| compound | space group | system | method | remark | result |
|---|---|---|---|---|---|
| Bi2S2Te | R3m, no. 160 | sheet, 1 layer | mTASK | doubtful | ionization energy 6.46 eV |
| NiCuSn2 | Pmma | neutral Ni vacancy, 32-atom cell | r2SCAN+rVV10 | - | near-Fermi-level density of states (DOS, window half-width ≈ 0.4 eV) 0.449 states/eV per atom |
| luzonite (Cu3AsS4) | - | In_Cu defect (site 1 of 2), 1 in 12 | TM | - | near-Fermi-level density of states (DOS, window half-width ≈ 0.4 eV) 0.295 states/eV per atom |
| SnLaSe | I4/mmm, no. 139 | Se_i (q = 0) defect, 30-atom cell, from the pure elements | optPBE-vdW | doubtful: it includes the strain energy of another functional's geometry | formation energy E_f -0.16 eV |
| delafossite CuInO2 | R-3m | As substituting for In, 1 in 7 | r2SCAN meta-GGA | - | unit-cell edge length a 3.306 Å; unit-cell parameter c 17.38 Å; average distance from the impurity site to the 6 nearest atoms 2.159 Å; change in cell volume per atom -0.323 % |
| Rh2ZnSn4 | R-3m | neutral Sn-on-Zn antisite, 28-atom cell, from the pure elements | optPBE-vdW | doubtful: it includes the strain energy of another functional's geometry | formation energy E_f 0.52 eV |
| L12 AlPt3 | - | In_Pt defect, 1 in 24 | r2SCAN+SOC | doubtful: it includes the strain energy of another functional's geometry | substitution energy -0.28 eV |
| FePt4Pd4 | I4/mmm | (100) surface, 8.2 Å film | r2SCAN meta-GGA | - | work function 4.88 eV |
| MnTlCs2Cl6 | - | (110) film, about 8 Å thick (on the ordered crystal's own axes), with F for the outermost Cl | r2SCAN meta-GGA | - | ionization energy 5.91 eV |
| AlInO3 | R3, no. 146 | H_i (q = 0) defect, 40-atom cell, from the pure elements | PET-OMat-S+D3(BJ) (machine-learned potential) | - | formation energy E_f 0.38 eV |
| NbAu2 | P6/mmm | Ag substituting for Nb, 1 in 9 | r2SCAN meta-GGA | doubtful | substitution energy 1.22 eV |
| MoZr2SnS8 | C2/m, no. 12 | - | TPSS | - | near-Fermi-level density of states (DOS, window half-width ≈ 0.4 eV) 0.388 states/eV per atom |
| Co2N | Pnnm, no. 58 | (100) facet, 10.6 Å film | r2SCAN meta-GGA | doubtful: the average over energy may be far from the value at the Fermi level itself, and can even change the other way | near-Fermi-level density of states (DOS, window half-width ≈ 0.2 eV) 0.850 states/eV per atom |
| Ga2InNi2 | P-3m1, no. 164 | (0001) facet, 9.7 Å film | mBEEF | - | near-Fermi-level density of states (DOS, window half-width ≈ 0.2 eV) 0.357 states/eV per atom |
| Sn4Rh | I41/acd, no. 142 | (001) facet, 11.6 Å film | WC | - | work function 4.23 eV |
| CdCu2GeTe4 | C2, no. 5 | - | DFT (PBEsol) | - | volume 28.2 Å3/atom |
| Ag4GeSb3Te8 | R-3m | neutral Ag vacancy (site 2 of 2), 32-atom cell | DFT (PBEsol) | - | near-Fermi-level density of states (DOS, window half-width ≈ 0.4 eV) 0.347 states/eV per atom |
| GaNi4Ta | C2/m, no. 12 | - | vdW-DF3-opt1 | - | near-Fermi-level density of states (DOS, window half-width ≈ 0.2 eV) 0.551 states/eV per atom |
| InIr2Nb2 | P4/mbm, no. 127 | (100) facet, 11.5 Å film | HSE06 hybrid DFT | - | near-Fermi-level density of states (DOS, window half-width ≈ 0.2 eV) 0.558 states/eV per atom |
| PbThI5Br | Cc, no. 9 | - | DFT (PBEsol) | doubtful | electron band mass 0.65 m0 |
| ordered Sn0.5Ge0.5Te | C2, no. 5 | V_Sn (q = 0) defect (site 1 of 3), 36-atom cell, from the pure elements | PET-OMat-S (machine-learned potential) | - | formation energy E_f 0.57 eV |
| Sc2BiY5O12 | P1, no. 1 | - | SevenNet-0 (machine-learned potential) | - | volume 14.8 Å3/atom |
| InPdPt | C2/m, no. 12 | (010) facet, 8.2 Å film | BLYP | doubtful: it includes the strain energy of another functional's geometry | surface energy per unit area 0.77 J m⁻² |
| TaMnNi14 | P4/mmm | neutral N interstitial, 32-atom cell | vdW-DF2 | - | near-Fermi-level density of states (DOS, window half-width ≈ 0.4 eV) 1.308 states/eV per atom; spin polarization P close to the Fermi level -26.51 %; net spin magnetic moment per cell 13.34 Bohr magnetons; largest atomic spin magnetic moment 3.132 Bohr magnetons |
| BiIn | P-6m2, no. 187 | - | HSE06 hybrid DFT | doubtful: it includes the strain energy of another functional's geometry | ΔE_f 0.08 eV per atom |
| PbLiCsSe2 | C2/m, no. 12 | - | DFT (PBEsol) | - | wavenumber of the lowest-lying optical phonon at the Brillouin zone centre (negative if imaginary) 28.23 cm⁻¹ |
| Ir4YSr | F-43m, no. 216 | Lu_Y defect, 1 in 4 | r2SCAN meta-GGA | - | near-Fermi-level density of states (DOS, window half-width ≈ 0.4 eV) 0.725 states/eV per atom |
| Sn2TaBa3O9 | P2/m, no. 10 | V_O (q = 0) defect (site 1 of 4), 30-atom cell | r2SCAN meta-GGA | - | near-Fermi-level density of states (DOS, window half-width ≈ 0.4 eV) 0.000 states/eV per atom |
| Tl2ScLaSe4 | P2/m, no. 10 | Zn_Tl defect (site 2 of 2), 1 in 8 | r2SCAN0 | doubtful | calculated maximum gap around the Fermi energy 1.605 eV |
| ordered Cd0.2Hg0.6Zn0.2Se | Imm2, no. 44 | - | HISS | - | electron band mass 0.07 m0 |
| ZrTiB4 | P6/mmm | (11-20) surface, 7.7 Å film | HSE06 hybrid DFT | - | calculated band gap E_g 0.00 eV |
| ordered TiPtGe0.5Si0.5 | R3m, no. 160 | - | DFT (PBEsol) | - | elastic modulus C13 113.1 GPa; elastic modulus C33 294.0 GPa; elastic modulus C44 60.85 GPa; VRH Poisson's ratio 0.325 |